We ran LDA on tetragonal GeS<sub>2</sub> (space group I-42d) (-1.5% biaxial strain in the (110) plane) and found that its calculated direct band gap is 2.530 eV.
When LaLuAl2O6 (space group I-42m) is calculated with PBE+D4, the hole effective mass (harmonic mean over directions) is 1.046 m_0.
We ran PBE+D3(BJ) on trigonal WSSe (space group P-3m1) (+0.75% uniaxial strain along [11-20]) and found that its static ε<sub>r</sub> is 12.6.
When hexagonal Pb<sub>3</sub>Si<sub>3</sub>N<sub>8</sub> (space group P-6) is calculated with PBEsol, the volumetric mass density is 7.075 g cm⁻³, the average nearest-neighbor distance ⟨d<sub>NN</sub>⟩ is 1.854 angstrom, the lattice parameter a is 8.334 angstrom, the unit cell dimension c is 3.191 angstrom and the ⟨d⟩ from the Pb site to its 4 NNs is 2.132 angstrom.
Experiment gives Pt3Fe (disordered fcc, Fm-3m) a saturation moment per atom of 1 μB (disordered by cold working, low temperature). When isoferroplatinum (Pt<sub>3</sub>Fe) is calculated with PBE (remark: not the ground state), the net magnetization is 1.08 Bohr magnetons per atom.
We ran r2SCAN on TaNb2AsO10 (space group Pm) and found that its hole effective mass (harmonic mean over directions) is 1.721 m_0.
When tetragonal LaFeSi (space group P4/nmm) (+1% uniaxial strain along [110]) is calculated with revPBE, the average DOS within approximately ±0.2 eV of the Fermi level is 0.942 states/eV per atom, the strain energy E<sub>s</sub> is 0.926 meV per atom and the uniaxial stress (tension positive) is 1.571 GPa.
We ran PBEsol on monoclinic ScCu<sub>3</sub>In<sub>2</sub>O<sub>6</sub> (space group C2/m) (remark: doubtful) and found that its hole effective mass (harmonic mean over directions) is 3.308 m_0.
We ran PBEsol on orthorhombic Ga<sub>2</sub>BAsSb<sub>2</sub> (space group Imm2) and found that its average volume per atom is 22.8 Å³ per atom.
When MoRe (space group R-3m) is calculated with r2SCAN, the average DOS within approximately ±0.2 eV of the Fermi level is 0.838 states/eV per atom and the average Fermi velocity is 6.620 10⁵ m/s.
When monoclinic GdGa<sub>3</sub>O<sub>6</sub> (space group Cm) (+3.6% biaxial strain in the (001) plane) is calculated with PBE, the calculated bandgap is 1.41 eV.
When CaPb5SnGeO2 (space group Amm2) is calculated with LDA, the average DOS within approximately ±0.2 eV of the Fermi level is 0.294 states/eV per atom.
When trigonal InAlPAs (space group P3m1) (+4.5% uniaxial strain along [11-20]) is calculated with PET-MAD-S 1.6 (machine-learned potential), the strain energy E<sub>s</sub> is 13.43 meV per atom and the uniaxial stress (tension positive) is 3.936 GPa.
We ran LDA on rock-salt LiH (-1% biaxial strain in the (111) plane) and found that its calculated direct band gap is 2.568 eV.
When YScTe2 (space group R-3m) is calculated with SevenNet-0 (machine-learned potential), the c<sub>44</sub> is 40.10 GPa, the ν (Hill average) is 0.341, the longitudinal wave speed c<sub>L</sub> in a polycrystal is 3.825 km s⁻¹, the aggregate shear-wave velocity V<sub>S</sub> is 1.878 km s⁻¹ and the Debye temperature from elastic constants is 208.0 K.
When orthorhombic AuCuSn<sub>2</sub> (space group Pnnm) is calculated with WC, the formation energy per atom is -0.07 eV per atom.